First-principles data

crystal, space group, case, theory, remark, result
Pd5AuIn6, #10, "(001) surface plane, 14.0 Å film", HSE, -, vacuum work function 4.51 eV
Ta3Mo, #12, "(100) surface plane, 4.6 Å film", r²SCAN, -, vacuum work function 4.61 eV
NbIr4Al5, #123, "(110) surface plane, 6.3 Å film", r2SCAN+SOC, -, vacuum work function 4.83 eV
VW8Mo4, #166, "(10-11) surface plane, 11.4 Å film", r²SCAN, -, DOS within ~0.2 eV of EF 0.663 states/eV per atom
PdAu6, #123, "neutral palladium self-interstitial, 28-atom cell, Au-rich", GGA-PBEsol, -, formation energy -0.98 eV
AlGeP, #156, "(11-20) surface plane, 7.8 Å film", HSE, -, EA 4.38 eV
CrIr, #187, "(11-20) surface plane, 4.0 Å film", r²SCAN, -, maximum spin magnetic moment on a single atom 3.935 μB
RhSbO4, #109, "neutral hydrogen in an interstitial position, 24-atom cell", r²SCAN, -, largest displacement of a host atom 0.323 Å
B2 nickel monoaluminide, -, "tin incorporated on the nickel sublattice, 1 in 16", r²SCAN, -, a-axis lattice constant 2.900 Å; average of the 8 shortest interatomic distances from the doping site 2.683 Å; relative change in volume per atom 3.902 %
Na2RhF6, #162, "neutral hydrogen in an interstitial position, 27-atom cell, from the pure elements", DFT-LDA, doubtful: it includes the strain energy of another functional's geometry, formation energy -1.66 eV
Pd5Ni4, #71, "copper incorporated on the nickel sublattice, 25% Cu", r²SCAN, -, DOS within ~0.4 eV of EF 0.835 states/eV per atom; spin polarization near EF -61.07 %; total spin magnetic moment of the cell 4.096 μB; maximum spin magnetic moment on a single atom 1.049 μB
ordered Mg0.75Zn0.25La, #123, "neutral vacancy on the zinc sublattice, 32-atom cell, from the pure elements", r²SCAN, -, formation energy 1.26 eV
Sc3MnS6, R3, "Y substituting for Sc (site 1 of 3), 1 in 9", r²SCAN, -, energy of substitution -0.37 eV
Ga3Al3As4Sb2, #156, "neutral antimony self-interstitial, 48-atom cell", DFT-LDA, -, calculated occupied-unoccupied gap 0.000 eV
Cu2ZrF8, #97, "(101) surface plane, 14.1 Å film", r2SCAN+D3(BJ)-ATM, -, EA 6.90 eV
FeCo5, #189, "(10-10) surface plane, 14.8 Å film", GGA-PBEsol, -, total magnetic moment per atom 1.77 μB/atom
Nb3WMo8, #71, -, MACE-MPA-0 (machine-learned potential), without LO-TO splitting, ω_max(Γ) 248 cm⁻¹
Cr4FeIr4, #44, -, MACE-MPA-0 (machine-learned potential), -, G_VRH 131.2 GPa; Young's modulus E in the Hill approximation 323.6 GPa; max. Γ phonon freq. (computed cell) 206.5 cm⁻¹; Poisson's ratio (Hill) 0.234; vL (polycrystal) 5.100 km s⁻¹; S-wave velocity of the polycrystalline material 3.006 km s⁻¹
vanadium dioxide, #87, "(100) surface plane, 15.0 Å film", HSE, doubtful: it includes the strain energy of another functional's geometry, γ_surf 0.47 J/m^2
ordered Hf1.5Ti1.5Al, #47, "germanium incorporated on the aluminum sublattice, 1 in 8", PET-MAD-S 1.6 (machine-learned potential), -, energy of substitution -0.63 eV
distrontium cuprate, #71, "iridium incorporated on the strontium sublattice, 1 in 10", r²SCAN, "doubtful: the cells may differ in a second way, such as a distortion that only some of them made, so their differences needn't come from the stated change", average of the 7 shortest interatomic distances from the doping site 2.354 Å
PtNi2Ag3O6, #12, "neutral vacancy on the oxygen sublattice (site 1 of 2), 36-atom cell", HSE, -, total spin magnetic moment of the cell 9 μB; maximum spin magnetic moment on a single atom 1.708 μB
HfTa2Nb2C5, #12, -, MACE-MPA-0 (machine-learned potential), -, formation enthalpy -0.70 eV atom⁻¹
PtAu8, #139, "(001) surface plane, 4.1 Å film", GGA-PBEsol, -, DOS within ~0.2 eV of EF 0.326 states/eV per atom